Computed values

At the r2SCAN+rVV10 level, tungsten hexaazide (space group P-3, No. 147) shows a B0 of 12 GPa.